Calculated properties

(001)-oriented LaOI surface [P4/nmm, no. 129]; DD-RSH-CAM, with the vacuum from r²SCAN+rVV10; DD-RSH-CAM ionization potential 7.68 eV; depth of the DD-RSH-CAM conduction band minimum below the vacuum level 2.07 eV
(110)-oriented Na$_2$PbF$_6$ surface [Immm, no. 71]; DD-RSH-CAM, with the vacuum from r²SCAN+rVV10; DD-RSH-CAM ionization potential 13.10 eV; depth of the DD-RSH-CAM conduction band minimum below the vacuum level 5.45 eV
(100)-oriented HfZrO$_2$(TeO$_3$)$_2$ surface [P2$_1$, no. 4]; DD-RSH-CAM, with the vacuum from r²SCAN+rVV10; DD-RSH-CAM ionization potential 6.99 eV; depth of the DD-RSH-CAM conduction band minimum below the vacuum level 1.16 eV
(0001)-oriented SrCd$_2$Br$_6$ surface [P$\bar{3}$1m, no. 162], against: CdTe; DD-RSH-CAM, with the vacuum from r²SCAN+rVV10; DD-RSH-CAM ionization potential 8.98 eV; depth of the DD-RSH-CAM conduction band minimum below the vacuum level 3.27 eV
(100)-oriented Tl$_3$SbTeS$_2$ surface [P2$_1$2$_1$2$_1$, no. 19]; DD-RSH-CAM, as a correction to r²SCAN+rVV10; DD-RSH-CAM ionization potential 4.59 eV; depth of the DD-RSH-CAM conduction band minimum below the vacuum level 3.25 eV
(0001)-oriented GaAlPSe surface [R3m, no. 160]; DD-RSH-CAM, with the vacuum from r²SCAN+rVV10; DD-RSH-CAM ionization potential 5.11 eV; depth of the DD-RSH-CAM conduction band minimum below the vacuum level 2.98 eV
VO(AsO$_4$) [C2, no. 5], (001) surface plane; DD-RSH-CAM, with the vacuum from r²SCAN+rVV10; DD-RSH-CAM ionization potential 11.39 eV; depth of the DD-RSH-CAM conduction band minimum below the vacuum level 6.40 eV
(001)-oriented AlOCl surface [Pmmn, no. 59]; DD-RSH-CAM, with the vacuum from r²SCAN+rVV10; DD-RSH-CAM ionization potential 10.02 eV; depth of the DD-RSH-CAM conduction band minimum below the vacuum level 0.55 eV
Sn2GeS6 [P-31m], (0001) surface, against: Si; DD-RSH-CAM, with the vacuum from r²SCAN+rVV10; DD-RSH-CAM ionization potential 7.37 eV; depth of the DD-RSH-CAM conduction band minimum below the vacuum level 4.99 eV
(10$\bar{1}$0)-oriented CdInIO$_6$ surface [P321, no. 150]; DD-RSH-CAM, with the vacuum from r²SCAN+rVV10; DD-RSH-CAM ionization potential 10.56 eV; depth of the DD-RSH-CAM conduction band minimum below the vacuum level 6.01 eV
(112)-oriented Be$_2$TeSe surface [P$\bar{4}$m2, no. 115]; DD-RSH-CAM, with the vacuum from r²SCAN+rVV10; DD-RSH-CAM ionization potential 5.93 eV; depth of the DD-RSH-CAM conduction band minimum below the vacuum level 3.14 eV
(100)-oriented MgGa$_2$Se$_4$ surface [P$\bar{4}$2m, no. 111]; DD-RSH-CAM, with the vacuum from r²SCAN+rVV10; DD-RSH-CAM ionization potential 7.81 eV; depth of the DD-RSH-CAM conduction band minimum below the vacuum level 4.90 eV
(0001)-oriented h-BN surface; DD-RSH-CAM, with the vacuum from r²SCAN+rVV10; DD-RSH-CAM ionization potential 7.27 eV; depth of the DD-RSH-CAM conduction band minimum below the vacuum level 0.48 eV [expt.: BN (cubic, F-43m): electron affinity = -0.3 eV]
(0001)-oriented Bi$_2$Zn$_5$Si$_4$F$_{36}$ surface [P$\bar{3}$, no. 147]; DD-RSH-CAM, with the vacuum from r²SCAN+rVV10; DD-RSH-CAM ionization potential 14.80 eV; depth of the DD-RSH-CAM conduction band minimum below the vacuum level 5.97 eV
(0001)-oriented KAc$_3$P$_2$Te$_2$ surface [R$\bar{3}$m, no. 166]; DD-RSH-CAM, with the vacuum from r²SCAN+rVV10; DD-RSH-CAM ionization potential 2.72 eV; depth of the DD-RSH-CAM conduction band minimum below the vacuum level 1.48 eV
(001)-oriented Na$_2$PbHg$_3$Cl$_{12}$ surface [C2/m, no. 12]; DD-RSH-CAM, with the vacuum from r²SCAN+rVV10; DD-RSH-CAM ionization potential 9.55 eV; depth of the DD-RSH-CAM conduction band minimum below the vacuum level 5.22 eV
PbZrSi2O8 [Pmma], (100) surface; DD-RSH-CAM, with the vacuum from r²SCAN+rVV10; DD-RSH-CAM ionization potential 9.97 eV; depth of the DD-RSH-CAM conduction band minimum below the vacuum level 5.69 eV